Computed values

DFT (r2SCAN) predicts that the (211) MoV surface in Fd-3m has a surface energy σ of 3.2 J/m².

DFT (r2SCAN) gives Cu2Ga5O2N in P2/m (no spin) a heat of formation of -0.8 eV/atom.

DFT (r2SCAN) gives Heusler MnFe2Si a bulk modulus K of 223 GPa.

DFT-PBEsol predicts that AlFeTi in Cmcm has a heat of formation of -0.4 eV/atom.